DFT results

r2SCAN gives GeSc5Si2 (Cmcm) a ρ of 3.71 g/cm^3, an energy above the lowest-energy combination of other phases of 0 meV per atom, a cohesive energy Ec of 5.02 eV/atom and a density of states at the Fermi level of 0.57 per eV per atom.